DFT results

Y3Au4Ga2 in C2/m | r2SCAN meta-GGA | minimum atomic pair distance r_min: 2.561 angstrom
SnPbTi2O6 in I4mm | GGA-PBEsol | reciprocal of the direction-averaged inverse hole effective mass: 0.551 m₀ | modulus of rigidity (Hill average): 40.16 GPa | VRH-averaged elastic modulus E: 101.8 GPa | Γ-point frequency of the computational cell's topmost phonon branch: 823.0 cm^-1 | median energy of optical transitions: 5.714 eV | mixing energy relative to PbTiO3 and SnTiO3 in the P4mm structure: -1.182 meV atom⁻¹
As1 Ga6 P5 in C2 | r2SCAN meta-GGA | mean atomic volume: 20.6 Å³ per atom
Ca4 Hf4 O11 in Pm, Y-for-Hf substitution (YHf) (6-fold site), 1-in-8 replacement | SevenNet-0 (machine-learned potential) | substitution energy: -0.65 eV
B2 Cu2 O6 Sr1 in I4/mcm, Sc-for-Sr substitution (ScSr), 1-in-4 replacement | r2SCAN meta-GGA (remark: not the ground state) | cell parameter a: 8.929 angstrom | lattice constant c: 6.770 angstrom | change in average atomic volume: -1.651 %
Cu1 Ir4(1 0 1) surface in I4/m, 9.6 Å thick film | r2SCAN meta-GGA | near-Fermi-level density of states (DOS, window half-width ≈ 0.2 eV): 0.922 states/eV per atom
ordered Hf0.75Ti0.25Bi in Pmmn | r²SCAN+D3(BJ) | cell parameter a: 5.232 angstrom | b: 10.42 angstrom | lattice constant c: 7.640 angstrom
Ba1 Cu1 Sn1(0 1 0) surface in C2/m, 8.7 Å thick film | r²SCAN+SOC | near-Fermi-level density of states (DOS, window half-width ≈ 0.2 eV): 0.414 states/eV per atom
ordered InP0.5As0.5 in Cm, C-for-P substitution (CP) (site 1 of 4), 1-in-8 replacement | GGA-PBEsol (remark: doubtful: it relaxed to a cell whose proportions differ from the given one's by over 8%) | substitution energy: 3.21 eV
Al2 S2 Se1 in I41md, neutral antisite S on the Se sublattice (SSe), 40-atom host supercell | GGA-PBEsol | computed largest eigenvalue gap in the neighborhood of the Fermi level: 2.735 eV | computed energy separation between the highest filled and lowest empty states: 2.735 eV
Te1 Zn1 in P6422, Re-for-Zn substitution (ReZn), 1-in-12 replacement | PBEsol+SOC (remark: doubtful: the moment doesn't fit the electron count, so bands are partly filled on this k-mesh) | net spin magnetisation per cell: 0.736 μ_B | max. atomic spin moment m_s: 0.541 μ_B | maximum on-site orbital magnetic moment (absolute value): 0.144 μ_B
VNiP in P-62m | PBEsol+DMFT | highest long-lived on-site d-electron moment in the paramagnetic (PM) phase: 0.480 μ_B | maximum equal-time d-shell moment: 1.944 μ_B
BaY2O4 in Fd-3m, neutral Y interstitial, 28-atom cell, from the pure elements | r2SCAN meta-GGA (remark: doubtful: the cell, or its vacuum, may be too small for this result) | defect formation energy: 3.20 eV
Ba2 Hg1 Sb2(1 0 0) surface in Cmc21, 7.3 Å thick film | r2SCAN meta-GGA | E_surf: 0.56 J m-2
Al3 As5 B2 in Imm2 | PET-OMat-S+D3(BJ) (machine-learned potential) | modulus of rigidity (Hill average): 56.41 GPa | VRH-averaged elastic modulus E: 139.9 GPa | VRH Poisson's ratio: 0.240 | Vickers hardness (empirical model): 8.517 GPa | polycrystalline longitudinal elastic wave velocity v_l: 6.256 km s⁻¹ | v_t (polycrystal): 3.660 km s⁻¹
Au3 Cu2 Zr3 in P-62m | r2SCAN meta-GGA | mean atomic volume: 18.0 Å³ per atom